r2SCAN's bands and phonons, by Fröhlich's formula predicts that cubic BeTe (beryllium telluride) (F4̄3m) has a dimensionless Fröhlich carrier–phonon coupling (greater of αe and αh, r²SCAN phonons) of 0.20.